Calculated properties

Sc-Zr-In compound ScZr4In (space group Cmmm, #65), (010) facet, 14.1 Å film / HSE06 / theoretical energy band gap 0.00 eV